Calculated properties

C15 YbIr2, neutral V_Yb defect, supercell of 24 atoms, under ytterbium-rich conditions / PBEsol / E_f: 4.78 eV